Computed values

With LDA, we obtain for VGa (space group Cmcm) (-1.5% biaxial strain in the (001) plane) a mean atomic volume of 13.2 Å³ per atom.
With LDA, we obtain for zinc-blende beryllium sulfide (space group F-43m, No. 216) (-1.5% (110) biaxial strain) a calculated lowest direct bandgap of 5.323 eV.
Calculations on HfTiCu (space group P4/nmm, No. 129) with PBEsol yield an out-of-plane (c-axis) ρλ product of 21.95 10⁻¹⁶ Ω m², an isotropic Poisson ratio (VRH) of 0.306, a longitudinal wave speed cL in a polycrystal of 4.659 km s⁻¹, an aggregate shear-wave velocity VS of 2.462 km s⁻¹ and a Debye characteristic temperature from elastic data of 322.4 K.
With HSE06, we obtain for ZnCrF6 (space group R-3, No. 148) (-1.2% [0001] uniaxial strain) a maximum local spin moment of 1.734 μ_B, a strain energy of 0.364 meV atom⁻¹ and a uniaxial stress (+ tensile, − compressive) of -0.745 GPa.
With BEEF-vdW, we obtain for TiNbGa2As2 (space group P4mm, No. 99) an electronic DOS in a window of about ±0.2 eV centered on the Fermi energy of 0.527 states/eV per atom.
Calculations on Al5N2As3 (space group I-4m2) with PBEsol0 yield a calculated bandgap energy of 2.54 eV.
Calculations on Ba2IrZnO6 (space group Fm-3m, No. 225) (-2% (001) biaxial strain) with r2SCAN (remark: not the ground state) yield a density of 7.992 g/cm³, a mean nearest-neighbour (NN) spacing of 2.119 Å, a minimum distance from O to its nearest neighbors of 1.929 Å, a longest center-to-vertex distance in the O coordination polyhedron of 2.202 Å and a relative change in the (001) interplanar spacing of 2.458 %.
With PET-MAD-S 1.6+D3(BJ) (machine-learned potential), we obtain for Bi2Sb2S3Te3 (space group R-3m, No. 166) (under +2.25% shear between [1-100] and [0001]) a frequency of the lowest Γ-point optical mode (negative values denote imaginary frequencies) of 15.04 cm^-1.
With LDA+U, we obtain for KLiZnTe2 (space group P3m1, No. 156) (remark: doubtful) an average electronic part of the relative permittivity of 6.351 and a static refractive index n(0) averaged over directions of 2.520.
With LDA, we obtain for manganese aluminum (space group Pm-3m, No. 221) (-1% (111) biaxial strain) an electronic DOS in a window of about ±0.2 eV centered on the Fermi energy of 1.089 states/eV per atom, an average electron speed at the Fermi level of 2.703 10⁵ m/s, a spin polarisation in the vicinity of the Fermi level of -82.20 %, a maximum local spin moment of 1.746 μ_B and a mean in-plane stress σ∥ (positive = tensile) of -4.095 GPa. As measured, unstrained MnAl (τ, P4/mmm) has an ordered moment of 1.94 μB (for Mn).
Calculations on InS (space group P-6m2) with rVV10 yield a frequency of the lowest Γ-point optical mode (negative values denote imaginary frequencies) of 22.44 cm^-1, an average lattice thermal conductivity at 300 K of 8.987 W m-1 K-1, a basal-plane (⊥ c) lattice thermal conductivity at T = 300 K of 12.61 W m-1 K-1 and a κl,avg (300 K, no isotope scattering) of 9.052 W m-1 K-1.
With HSE06, we obtain for RuIr (space group P-6m2, No. 187) an electronic DOS in a window of about ±0.2 eV centered on the Fermi energy of 0.660 states/eV per atom and an average electron speed at the Fermi level of 7.115 10⁵ m/s.
With PBEsol, we obtain for KHg2InSe4 (space group I222) a frequency of the lowest Γ-point optical mode (negative values denote imaginary frequencies) of 34.33 cm^-1, an average electronic part of the relative permittivity of 7.013 and a static refractive index n(0) averaged over directions of 2.648.
Calculations on Nb6TiPt (space group Pm-3) with PBEsol yield a ΔHf of -0.22 eV/atom.
With LDA, we obtain for BaSrScSbO6 (space group F-43m, No. 216) a mh* (harmonic average over directions) of 1.111 mₑ, a modulus of rigidity (Hill average) of 104.2 GPa, a Hill Young's modulus EH of 259.1 GPa, a highest zone-center phonon frequency of the computed cell of 806.1 cm^-1, an isotropic Poisson ratio (VRH) of 0.244 and a longitudinal wave speed cL in a polycrystal of 7.051 km s⁻¹.
With PBEsol, we obtain for ScHfO (space group P4/nmm) a calculated bandgap energy of 0.00 eV.
With MACE-MPA-0 (machine-learned potential), we obtain for CdCo3Ge2 (space group P6/mmm, No. 191) a frequency of the lowest Γ-point optical mode (negative values denote imaginary frequencies) of 60.35 cm^-1.
Calculations on Nb3Mo5 (space group Im-3m) with LDA (remark: without LO-TO splitting) yield a top zone-centre optical mode of 267 cm^-1.
With MS-PBEl, we obtain for Sr2PdGa3 (space group P-6m2, No. 187) a mean atomic volume of 25.8 Å³ per atom.
Calculations on Si2CSn (space group Fmm2) (+3% biaxial strain in the (010) plane) with r2SCAN (remark: without LO-TO splitting) yield a top zone-centre optical mode of 663 cm^-1.
With r2SCAN, we obtain for Pt3In2Cu (space group P-3m1, No. 164) (lattice parameters set to Pt3Ag2Cu values) an electronic DOS in a window of about ±0.2 eV centered on the Fermi energy of 0.522 states/eV per atom, a free-carrier plasma energy averaged over all directions of 6.790 eV, a Drude plasma frequency for light polarized in the basal plane of 6.548 eV, a c-axis unscreened plasma energy of 7.249 eV, a direction-averaged ρλ of 8.815 10⁻¹⁶ Ω m² and a basal-plane resistivity scaling figure of merit (ρ0λ) of 8.680 10⁻¹⁶ Ω m².
With HSE06, we obtain for Sr2YScPt4Zn2 (space group C222, No. 21) a compression modulus of 82 GPa.
With MACE-MPA-0 (machine-learned potential), we obtain for La4Ag2O (space group I4/mmm, No. 139) a mean atomic volume of 27.6 Å³ per atom.
Calculations on WAu5 (space group R32, No. 155) with r2SCAN (remark: doubtful: the cells may be in different spin or electronic states, so their differences needn't come from the stated change) yield an electronic DOS in a window of about ±0.2 eV centered on the Fermi energy of 0.810 states/eV per atom, a free-carrier plasma energy averaged over all directions of 3.044 eV, a Drude plasma frequency for light polarized in the basal plane of 2.869 eV, a c-axis unscreened plasma energy of 3.368 eV, a direction-averaged ρλ of 15.12 10⁻¹⁶ Ω m² and a basal-plane resistivity scaling figure of merit (ρ0λ) of 18.48 10⁻¹⁶ Ω m².
Calculations on NbMo2 (space group Fd-3m, No. 227) with r2SCAN (remark: doubtful) yield an electron mean free path at 300 K of 0.982 nm.
Calculations on Pt6SnPb5 (space group R32, No. 155) (-1.5% (0001) biaxial strain) with AM05 yield an electronic DOS in a window of about ±0.4 eV centered on the Fermi energy of 0.455 states/eV per atom.
Calculations on CsBrCl2 (space group P63/mmc) with LDA yield a mh* (harmonic average over directions) of 1.760 mₑ, an elastic tensor component C11 of 15.88 GPa, an elastic tensor component C12 of 12.19 GPa, an elastic tensor component C13 of 9.26 GPa and an elastic tensor component C33 of 11.54 GPa.
Calculations on Ta2WSnTe8 (space group P3m1, No. 156) with r2SCAN+rVV10 yield a density of 8.311 g/cm³, a mean nearest-neighbour (NN) spacing of 2.835 Å, a lattice parameter a of 3.667 Å, a cell parameter along the c axis of 28.92 Å and an average Te-site bond length (3 nearest neighbors) of 2.836 Å.
With PET-MAD-S 1.6 (machine-learned potential), we obtain for SrGaAlTe4 (space group P4/nbm, No. 125) a mean atomic volume of 33.1 Å³ per atom.
With HSEsol, we obtain for YPdSi2 (space group R-3m, No. 166) (lattice parameters set to YPdGe2 values) an electronic DOS in a window of about ±0.2 eV centered on the Fermi energy of 0.304 states/eV per atom and an average electron speed at the Fermi level of 7.053 10⁵ m/s.
With RPA@PBEsol, we obtain for PtNi3 (space group R-3m, No. 166) (remark: doubtful: it includes the strain energy of another functional's geometry) a ΔHf of -0.01 eV/atom.
Calculations on MgBe2SeS2 (space group Cc) (-1.2% uniaxial strain along [001]) with HSE06 yield a longest center-to-vertex distance in the Mg coordination polyhedron of 2.529 Å and a mean strain normal to the load axis of 0.302 %.